{"compound": "WC-type MoN", "system": "Br replacing N (BrN), 12.5% Br-doped", "method": "PBEsol+DMFT", "largest lasting moment of a d shell in the paramagnet [μB]": 0.121, "largest instantaneous moment of a d shell [μB]": 1.730}
{"compound": "FeCo5Ga2", "space_group": "I4/mmm", "system": "neutral Fe-on-Ga antisite, 32-atom cell", "method": "PBEsol+DMFT", "largest lasting moment of a d shell in the paramagnet [μB]": 2.522, "largest instantaneous moment of a d shell [μB]": 2.755}
{"compound": "MgRhCo2C", "space_group": "P4/mmm", "system": "neutral Rh vacancy, 30-atom cell", "method": "PBEsol+DMFT", "largest lasting moment of a d shell in the paramagnet [μB]": 0.536, "largest instantaneous moment of a d shell [μB]": 1.485}
{"compound": "BaCoO3", "space_group": "Cmcm", "method": "PBEsol+DMFT", "largest lasting moment of a d shell in the paramagnet [μB]": 1.092, "largest instantaneous moment of a d shell [μB]": 1.671, "mass enhancement of the quasiparticles": 4.084}
{"compound": "2H-MoS₂", "method": "PBEsol+DMFT", "largest lasting moment of a d shell in the paramagnet [μB]": 0.006, "largest instantaneous moment of a d shell [μB]": 1.735}
{"compound": "V₂CS", "space_group": "R3̄m, no. 166", "method": "PBEsol+DMFT", "largest lasting moment of a d shell in the paramagnet [μB]": 0.207, "largest instantaneous moment of a d shell [μB]": 1.798}
{"compound": "Cr₃Al₄", "space_group": "I4/mmm, no. 139", "system": "neutral Cr vacancy (VCr) (8-fold site), 35-atom supercell", "method": "PBEsol+DMFT", "largest lasting moment of a d shell in the paramagnet [μB]": 1.810, "largest instantaneous moment of a d shell [μB]": 2.601}
{"compound": "TaMnFeSn", "space_group": "F4̄3m, no. 216", "system": "(110) slab, 6.4 Å thick film", "method": "PBEsol+DMFT", "largest lasting moment of a d shell in the paramagnet [μB]": 3.252, "largest instantaneous moment of a d shell [μB]": 3.458}
{"compound": "Ba₃CrN₃", "space_group": "P6₃/m, no. 176", "method": "PBEsol+DMFT", "largest lasting moment of a d shell in the paramagnet [μB]": 0.065, "largest instantaneous moment of a d shell [μB]": 1.659, "mass enhancement of the quasiparticles": 1.036}
{"compound": "Ba₂SrFeO₆", "space_group": "I4/m, no. 87", "system": "S replacing O (SO) (site 1 of 2), site fraction 1/24", "method": "PBEsol+DMFT", "largest lasting moment of a d shell in the paramagnet [μB]": 2.742, "largest instantaneous moment of a d shell [μB]": 3.031}
{"compound": "Zr₂MnPt₉", "space_group": "P4/mmm, no. 123", "system": "neutral Pt vacancy (VPt) (site 3 of 4), 24-atom supercell", "method": "PBEsol+DMFT", "largest lasting moment of a d shell in the paramagnet [μB]": 4.087, "largest instantaneous moment of a d shell [μB]": 4.163}
{"compound": "NiAu", "system": "(001) surface slab, with a thickness of about 14 Å", "method": "PBEsol+DMFT", "largest lasting moment of a d shell in the paramagnet [μB]": 0.416, "largest instantaneous moment of a d shell [μB]": 1.027, "mass enhancement of the quasiparticles": 2.665}
{"compound": "MgCr₃VS₈", "space_group": "R3m, no. 160", "method": "PBEsol+DMFT", "largest lasting moment of a d shell in the paramagnet [μB]": 3.053, "largest instantaneous moment of a d shell [μB]": 3.287}
{"compound": "CaMn₄Ge₆", "space_group": "I4̄2m, no. 121", "system": "(001) slab, 8.7 Å thick film", "method": "PBEsol+DMFT", "largest lasting moment of a d shell in the paramagnet [μB]": 2.154, "largest instantaneous moment of a d shell [μB]": 2.748}
{"compound": "Ti₂RuRhCo₂Al₂", "space_group": "P4̄m2, no. 115", "method": "PBEsol+DMFT", "largest lasting moment of a d shell in the paramagnet [μB]": 0.289, "largest instantaneous moment of a d shell [μB]": 1.550, "mass enhancement of the quasiparticles": 1.393}
{"compound": "Co₃Cu₃S₈", "space_group": "R3̄m, no. 166", "method": "PBEsol+DMFT", "largest lasting moment of a d shell in the paramagnet [μB]": 0.100, "largest instantaneous moment of a d shell [μB]": 1.319}
{"compound": "BaMo₂F₈", "space_group": "Immm, no. 71", "system": "(010) slab, 4.2 Å thick film", "method": "PBEsol+DMFT", "remark": "not the ground state", "largest lasting moment of a d shell in the paramagnet [μB]": 2.876, "largest instantaneous moment of a d shell [μB]": 2.969}
{"compound": "HfZr₃NbN₅", "space_group": "R3m, no. 160", "system": "neutral Zr vacancy (VZr) (site 1 of 3), 30-atom supercell", "method": "PBEsol+DMFT", "largest lasting moment of a d shell in the paramagnet [μB]": 0.072, "largest instantaneous moment of a d shell [μB]": 1.568}
{"compound": "VCo₂Ga", "space_group": "Fm3̄m, no. 225", "system": "Al replacing Co (Al_Co), site fraction 1/16", "method": "PBEsol+DMFT", "largest lasting moment of a d shell in the paramagnet [μB]": 0.648, "largest instantaneous moment of a d shell [μB]": 1.843}
{"compound": "ScMnS₂", "space_group": "P4/mmm, no. 123", "method": "PBEsol+DMFT", "largest lasting moment of a d shell in the paramagnet [μB]": 4.131, "largest instantaneous moment of a d shell [μB]": 4.194}
{"compound": "TaMoCo4Pt2", "space_group": "Amm2", "method": "PBEsol+DMFT", "largest lasting moment of a d shell in the paramagnet [μB]": 0.347, "largest instantaneous moment of a d shell [μB]": 1.790}
{"compound": "Rb₃FeO₃", "space_group": "C2/m, no. 12", "system": "Sn replacing Fe (SnFe), site fraction 1/6", "method": "PBEsol+DMFT", "largest lasting moment of a d shell in the paramagnet [μB]": 4.651, "largest instantaneous moment of a d shell [μB]": 4.684}
{"compound": "Sc₄ZrTi₃Co₈", "space_group": "Pm3̄m, no. 221", "method": "PBEsol+DMFT", "largest lasting moment of a d shell in the paramagnet [μB]": 0.314, "largest instantaneous moment of a d shell [μB]": 1.618, "mass enhancement of the quasiparticles": 1.523}
{"compound": "FeBi₂HfO₆", "space_group": "P2₁/c, no. 14", "method": "PBEsol+DMFT", "largest lasting moment of a d shell in the paramagnet [μB]": 3.862, "largest instantaneous moment of a d shell [μB]": 3.882}
{"compound": "Ru₅Ni₅IrCo", "space_group": "Imm2, no. 44", "method": "PBEsol+DMFT", "largest lasting moment of a d shell in the paramagnet [μB]": 1.086, "largest instantaneous moment of a d shell [μB]": 1.711, "mass enhancement of the quasiparticles": 1.729}
{"compound": "SrMnZrN₃", "system": "(110) surface slab, roughly 9 angstroms thick, using the ordered phase's crystallographic axes, outermost strontium atoms replaced by lead", "method": "PBEsol+DMFT", "largest lasting moment of a d shell in the paramagnet [μB]": 2.982, "largest instantaneous moment of a d shell [μB]": 3.305}
{"compound": "Ti₂AlN MAX phase", "method": "PBEsol+DMFT", "largest lasting moment of a d shell in the paramagnet [μB]": 0.084, "largest instantaneous moment of a d shell [μB]": 1.553}
{"compound": "MnSi₂", "space_group": "I4/mmm, no. 139", "method": "PBEsol+DMFT", "largest lasting moment of a d shell in the paramagnet [μB]": 0.813, "largest instantaneous moment of a d shell [μB]": 1.931, "mass enhancement of the quasiparticles": 2.781}
{"compound": "Rh₇Co₂", "space_group": "P3̄1m, no. 162", "system": "(0001) slab, 12.8 Å thick film", "method": "PBEsol+DMFT", "remark": "not the ground state", "largest lasting moment of a d shell in the paramagnet [μB]": 1.132, "largest instantaneous moment of a d shell [μB]": 1.788, "mass enhancement of the quasiparticles": 1.844}
{"compound": "Pd5HgAs", "space_group": "P4/mmm", "system": "Ni substituting for Pd (12-fold site), 1 in 20", "method": "PBEsol+DMFT", "largest lasting moment of a d shell in the paramagnet [μB]": 0.838, "largest instantaneous moment of a d shell [μB]": 1.027}
{"compound": "FeSi-type CoSi", "system": "Hf replacing Co (HfCo), 25% Hf-doped", "method": "PBEsol+DMFT", "largest lasting moment of a d shell in the paramagnet [μB]": 0.154, "largest instantaneous moment of a d shell [μB]": 1.381}
{"compound": "orthorhombic LuFeO₃", "system": "(100) slab, 8.3 Å thick film", "method": "PBEsol+DMFT", "largest lasting moment of a d shell in the paramagnet [μB]": 4.662, "largest instantaneous moment of a d shell [μB]": 4.693}